Simulation summary

1. Bi–K co-substituted SrZrO₃ perovskite, 1 Bi + 1 K on Sr sites in a 8-f.u. cell, most stable arrangement identified, P1 cell fully relaxed at 0 GPa: r²SCAN+rVV10 (remark: not checked against measurements; functionals give different space groups) average Sr–ligand bond length 2.670 Å, shortest nearest-neighbour bond length at Sr sites 2.490 Å, ECN of Sr 7.9, largest deviation of Sr from its ideal lattice site 0.25 Å, average Bi–ligand bond length 2.415 Å, shortest nearest-neighbour bond length at Bi sites 2.318 Å
2. perovskite-phase SrZrO₃ with 1 yttrium and 1 tantalum co-substituted for zirconium in every 8 formula units, lowest-energy configuration found, relaxed to zero stress, space group P1̄: r²SCAN+rVV10 (remark: not checked against measurements) average Sr–ligand bond length 2.663 Å, shortest nearest-neighbour bond length at Sr sites 2.442 Å, ECN of Sr 7.6, largest deviation of Sr from its ideal lattice site 0.22 Å, average Zr–ligand bond length 2.098 Å, shortest nearest-neighbour bond length at Zr sites 2.046 Å